Simulation summary

Within r2SCAN, La₂O₂(SO₄) (space group C2/c) is found to have an electron density-of-states effective mass of 1.8 mₑ, an effective DOS Nc (T = 300 K) of 6.1e+19 cm⁻³, an E_CB2 − E_CB1 of 0.08 eV, a mh* of 3.2 mₑ, a hole density-of-states effective mass of 12 mₑ and a VB effective density of states at 300 K of 1e+21 cm⁻³. Within r2SCAN, the europium indium nitride EuInN (space group P4/nmm) is found to have a bare plasma frequency ωpl of 4.35 eV, a Fermi velocity vF (rms) of 4.35 ×10⁵ m/s, a ρλ of 18.0 ×10⁻¹⁶ Ω m², a smallest intraband plasma frequency of 2.01 eV, a highest plasma frequency ωp in any direction of 5.14 eV and a ρ0λ along the best axis of 13.9 ×10⁻¹⁶ Ω m². BaSrGdSbO₆ (space group P1̄) was studied in r2SCAN, where its electron density-of-states effective mass equals 0.44 mₑ, its effective DOS Nc (T = 300 K) equals 7.2e+18 cm⁻³, its energy separation to the next conduction band of the same spin equals 0.13 eV, its separation between the spin-up and spin-down conduction band minima equals 0.01 eV, its mh* equals 2.0 mₑ and its hole density-of-states effective mass equals 2.8 mₑ. NaNdFeWO₆ (space group P2₁) was studied in r2SCAN+U, where its average QTAIM atomic volume of Na equals 8.3 Å3, its average QTAIM atomic volume of Nd equals 15.5 Å3, its average QTAIM atomic volume of Fe equals 9.4 Å3, its average QTAIM atomic volume of W equals 8.6 Å3 and its average QTAIM atomic volume of O equals 13.2 Å3. Within r2SCAN, Zr₄InPN₂ (space group P6̄m2) is found to have a perceptual lightness L* of 77, an a* value of 1, a CIE 1976 b* coordinate of 0.00 and a CIELAB chroma of 1. Within r2SCAN, the yttrium zinc silicide Y₃Zn₃Si (space group Imm2) is found to have a stiffness coefficient c44 of 52.5 GPa, a stiffness coefficient c55 of 43.2 GPa and a stiffness coefficient c66 of 61.4 GPa. Within r2SCAN+rVV10, the barium ruthenium copper nitride Ba₂RuCuN (space group P4/mmm) is found to have a main component Vzz of the EFG tensor at Ba of -22.9 ×10²¹ V/m², a ηQ(Ba) of 0.02, a modulus of the barium nuclear quadrupole coupling e²Qq/h of 131 MHz, a highest-frequency Ba NQR line of 65.4 MHz, a main component Vzz of the EFG tensor at Ru of -23.8 ×10²¹ V/m² and a ηQ(Ru) of 0.00. Within r2SCAN, Sc2Ga2Te (space group R-3m) is found to have a main component Vzz of the EFG tensor at Sc of 0.49 ×10²¹ V/m², a ηQ(Sc) of 0.00, a modulus of the scandium nuclear quadrupole coupling e²Qq/h of 2.61 MHz, a highest-frequency Sc NQR line of 0.559 MHz, a main component Vzz of the EFG tensor at Ga of 0.69 ×10²¹ V/m² and a ηQ(Ga) of 0.00. Ba3Sb2O6 (space group C2/m) was studied in r2SCAN, where its electron effective mass equals 0.41 mₑ. the nickel zinc germanide Ni₃Zn₃Ge (space group R3̄m) was studied in r2SCAN, where its resistivity–mean free path product along the worst axis equals 10.7 ×10⁻¹⁶ Ω m². Sc6Al2CO (space group Fm-3m) was studied in r2SCAN, where its Im ε_inter at ħω = 0.5 eV equals 0.18, its Im ε_inter at ħω = 0.75 eV equals 0.71, its Im ε_inter at ħω = 1 eV equals 5.7, its Im ε_inter at ħω = 1.25 eV equals 16, its Im ε_inter at ħω = 1.5 eV equals 17 and its Im ε_inter at ħω = 2 eV equals 24. Sr6AlIr2O12 (space group C2/m) was studied in r2SCAN, where its local magnetic moment on Ir equals 0.65 μ_B. Within r2SCAN, SrRhAl4Si2 (space group P4/mmm) is found to have an Im ε_inter at ħω = 0.5 eV of 32, an Im ε_inter at ħω = 0.75 eV of 31, an Im ε_inter at ħω = 1 eV of 20, an Im ε_inter at ħω = 1.25 eV of 21, an Im ε_inter at ħω = 1.5 eV of 23 and an Im ε_inter at ħω = 2 eV of 21. Within r2SCAN, the Ba-Fe-Ga compound BaFeGa₃ (space group Pm3̄m) is found to have a bulk modulus B0 of 62 GPa. Rh₈SbTe₂ (space group Immm) was studied in r2SCAN, where its Re εr at 633 nm wavelength equals -7.3 and its imaginary part of the dielectric function at 633 nm equals 32. Within r2SCAN+U, the cobalt protactinium molybdenum oxide CoPa₂MoO₈ (space group I4̄) is found to have a VB effective density of states at 300 K of 5.2e+20 cm⁻³, an energy separation to the next valence band of the same spin of 0.09 eV and a separation of the valence-band edges of the two spin channels of 0.83 eV.